crystal  space group  system  theory  remark  result
Sr5Au2Ga  Fmmm  neutral Sr vacancy (4-fold site), 32-atom cell  HISS  -  average DOS within approximately ±0.4 eV of the Fermi level 0.569 states/eV per atom
Mg3Sn5O8  P4mm  -  r2SCAN+rVV10  -  hole effective mass (harmonic mean over directions) 1.487 mₑ
Ta2NbAg6  R-3m  -  DFT-PBEsol  -  theoretical band-gap energy 0.0 eV
Ti2GaC MAX phase  -  Cu_Ga, dopant: Cu, 25%  mBEEF  -  average DOS within approximately ±0.4 eV of the Fermi level 0.482 states/eV per atom
Hf4TiVN4  Cm  -  SevenNet-0 (machine-learned potential)  -  bulk modulus B0 202 GPa
KNbO3  Amm2  Si substituting for O (6-fold site), 1 in 18  AM05  doubtful: differences from other cells or methods may come from unequal k-meshes, smearings or other settings  maximum site-projected spin moment 0.443 μ_B
Hg4S2SeTe  Amm2  -  PET-OMat-S (machine-learned potential)  -  atomic volume 30 Å³/atom
YLuO3  R-3  (0001) surface, 19.8 Å film  hybrid DFT (HSE06)  -  theoretical minimum direct energy gap 3.566 eV